DFT results

Compound	Symmetry	Theory	Result
tetragonal TiNb2Si2	P4/mbm, #127	r2SCAN meta-GGA	field gradient Vzz (Ti) -0.86 ×10²¹ V/m²; field gradient's asymmetry (Ti) 0.00; quadrupole coupling size (Ti) 5.13 MHz; highest NQR line (Ti) 1.10 MHz; field gradient Vzz (Nb) -1.58 ×10²¹ V/m²; field gradient's asymmetry (Nb) 0.42
Sc3Fe2Ge3	Cmcm	r2SCAN meta-GGA	field gradient Vzz (Fe) 2.97 ×10²¹ V/m²; field gradient's asymmetry (Fe) 0.29
monoclinic Zr2Cr3Si4	P2_1/c, #14	r2SCAN meta-GGA	field gradient Vzz (Zr) 1.48 ×10²¹ V/m²; field gradient's asymmetry (Zr) 0.61; quadrupole coupling size (Zr) 6.28 MHz; highest NQR line (Zr) 1.77 MHz
Bi2Cu2InO4Se2	I4/mmm	r2SCAN+rVV10	field gradient Vzz (O) -3.53 ×10²¹ V/m²; field gradient's asymmetry (O) 0.88; quadrupole coupling size (O) 2.19 MHz; highest NQR line (O) 0.589 MHz; field gradient Vzz (Se) -4.72 ×10²¹ V/m²; field gradient's asymmetry (Se) 0.00
hexagonal YNiP	P6_3/mmc, #194	r2SCAN meta-GGA	field gradient Vzz (Y) -1.35 ×10²¹ V/m²; field gradient's asymmetry (Y) 0.00; field gradient Vzz (Ni) 5.05 ×10²¹ V/m²; field gradient's asymmetry (Ni) 0.00; quadrupole coupling size (Ni) 19.8 MHz; highest NQR line (Ni) 9.89 MHz
triclinic C14H11NO2	P-1, #2	r2SCAN+rVV10	field gradient Vzz (N) -9.55 ×10²¹ V/m²; field gradient's asymmetry (N) 0.30; quadrupole coupling size (N) 4.72 MHz; highest NQR line (N) 3.90 MHz
tetragonal Ba4Fe2S4I5	I4/m, #87	r2SCAN+rVV10	field gradient Vzz (S) -4.68 ×10²¹ V/m²; field gradient's asymmetry (S) 0.08; quadrupole coupling size (S) 7.85 MHz; highest NQR line (S) 3.93 MHz
orthorhombic BaSr2Au4	Immm, #71	r2SCAN meta-GGA	field gradient Vzz (Ba) 2.78 ×10²¹ V/m²; field gradient's asymmetry (Ba) 0.01; quadrupole coupling size (Ba) 15.9 MHz; highest NQR line (Ba) 7.94 MHz; field gradient Vzz (Sr) -1.16 ×10²¹ V/m²; field gradient's asymmetry (Sr) 0.65
monoclinic Ba2Au2Ge	C2/m, #12	r2SCAN meta-GGA	field gradient Vzz (Ge) -8.52 ×10²¹ V/m²; field gradient's asymmetry (Ge) 0.30; quadrupole coupling size (Ge) 40.4 MHz; highest NQR line (Ge) 6.69 MHz
trigonal Cs2RhAgH6	P-3m1, #164	r2SCAN meta-GGA	field gradient Vzz (Ag) -20.9 ×10²¹ V/m²; field gradient's asymmetry (Ag) 0.00; field gradient Vzz (H) 0.99 ×10²¹ V/m²; field gradient's asymmetry (H) 0.07; quadrupole coupling size (H) 0.068 MHz; highest NQR line (H) 0.052 MHz
cubic Cs2AgAuCl6	Fm-3m, #225	r2SCAN+rVV10	field gradient Vzz (Cs) 0.00 ×10²¹ V/m²; field gradient Vzz (Ag) 0.00 ×10²¹ V/m²; field gradient Vzz (Au) 0.00 ×10²¹ V/m²; field gradient Vzz (Cl) 23.0 ×10²¹ V/m²; field gradient's asymmetry (Cl) 0.00; quadrupole coupling size (Cl) 45.5 MHz
tetragonal La3Cu2Ag	P4/mmm, #123	r2SCAN meta-GGA	field gradient Vzz (Cu) 0.15 ×10²¹ V/m²; field gradient's asymmetry (Cu) 0.00; quadrupole coupling size (Cu) 0.818 MHz; highest NQR line (Cu) 0.409 MHz; field gradient Vzz (Ag) -0.57 ×10²¹ V/m²; field gradient's asymmetry (Ag) 0.00